* HfTiNiSi₃ (Amm2): MACE-MPA-0 (machine-learned potential) average volume per atom 14.9 A^3/atom